model Cu native oxide (Cu₂O(100), [μ-OH] = 5.6 nm⁻²) vs. a-SiO₂ ([OH] = 4.1 nm⁻²), initial uptake of Hf(NO3)4 with no inhibitor, p_precursor = 10 Pa by transition-state theory on HSE06-D3(BJ)//r2SCAN+rVV10 (no better than guessing on published processes) (remark: r2SCAN+rVV10 missed its lab check on sticking probabilities; first steps on ideal surfaces, not a film's selectivity; one patch of a glass that a learned potential made; the slab has a lower form; this approach missed its lab check on selectivity) -> lg of the uptake rate on surface-oxidised Cu relative to that on SiO₂, at 150 °C 3.4, lg of the uptake rate on surface-oxidised Cu relative to that on SiO₂, at 250 °C 4.0, lg of the uptake rate on surface-oxidised Cu relative to that on SiO₂, at 350 °C 4.3